At the r2SCAN meta-GGA level, S bound to the Ti vacancy in titanium silicide (TiSi₂) (space group Cmcm) (S in 8-fold Si coordination) shows a net Bader charge of sulfur of -1.60 e and a sulfur atomic volume V from Bader partitioning of 18.5 Å³. At the r2SCAN meta-GGA level, Nb on Mo's site next to O on S's site in 2H-MoS2 (space group P63/mmc) (2H polytype, at the measured lattice, charge -1) shows a mean Bader charge on 2 S atoms at 4.0 Å from the defect centre of -0.64 e and a mean Bader charge on 2 Mo atoms at 4.1 Å from the defect centre of 1.24 e.